Computed values

polar orthorhombic hafnia (Pca21, no. 29), Hf-site Sc paired with O-site C, charge 0, spin 1/2, on the O site with 3 Hf at a mean 2.10 Å, about C1 symmetry, nucleus: O with 2 Hf at 2.00 to 2.05 Å and 1 Sc at 2.31 Å, 2.86 Å from the atom with the most spin by DD-PBE0 on HSE06 geometries (remark: this charge is never the stable one; the electron may be partly the host's own) -> ¹⁷O isotropic hyperfine coupling constant -8.28 MHz, ¹⁷O dipolar hyperfine coupling T (A∥ = a_iso + 2T) -3.86 MHz, electric quadrupole interaction constant eQV_zz/h of O-17 1.05 MHz, site spin magnetisation (Voronoi-cell integration) 0.028 electrons